First-principles data

Task: estimate the rev-vdW-DF2 result for SiHOH on W(110) (remark: this method missed its lab check).
Answer: formation energy (gas-phase references: H$_2$O, SiH$_4$, H$_2$) -2.76 eV